DFT results

TiGeSi₂O₈ in No. 71 by r2SCAN => V/N 8.8 Å³/atom
Ba2CeMoS6 in P4/mmm by PET-OMat-S (machine-learned potential) => V/N 26.3 Å³/atom
MoRe6Co in P-6m2 by MACE-MPA-0 (machine-learned potential) => lowest Γ-point phonon frequency excluding acoustic modes (imaginary reported as negative) 78.57 1/cm
Sc₂Al₃B₃N₈ in No. 6, under 2 GPa pressure by mBJ => calculated bandgap energy 3.11 eV
HfTi3Si3Ge in Pm by rev-vdW-DF2 (remark: doubtful: it includes the strain energy of another functional's geometry) => formation energy from the elements -0.71 eV/atom
MnFeCo₂Ni₄ in No. 115 by PET-OMat-S (machine-learned potential) => formation energy from the elements -0.06 eV/atom
SrCaTi2O6 in Amm2 by r2SCAN => V/N 11.8 Å³/atom
MgCdSe₂ in No. 38 by PBEsol => energy per atom referenced to the I4̄2d atomic arrangement 0.535 meV atom⁻¹